* TaWB2 (Amm2): a learned potential, at 300 K with vibrations, on a structure that the potential relaxed and DFT didn't finite-temperature volume V at room temperature (MLIP, vibrations included) 10.79 Å^3/atom
* Be2TeSe (I-42d): a learned potential, at 300 K with vibrations, on a structure that the potential relaxed and DFT didn't finite-temperature volume V at room temperature (MLIP, vibrations included) 19.49 Å^3/atom